Simulation summary

Formula	Space group	System	Method	Result
AgHS	Pmc21	-	PBEsol+D3(BJ)	calculated lowest direct bandgap 1.188 eV
C4H21NO6	P21/m	at 2 GPa	DD-r2SCANH	calculated lowest direct bandgap 9.011 eV
O6SSrZr	P312	-	DD-r2SCANH	calculated lowest direct bandgap 5.335 eV
C14H18Au2Cl4N2	C2/m	+1.5% biaxial strain in the (001) plane	HSE06+D3	calculated lowest direct bandgap 2.804 eV; strain-induced change in total energy 0.148 meV per atom; average in-plane normal stress (+ tensile, − compressive) 0.379 GPa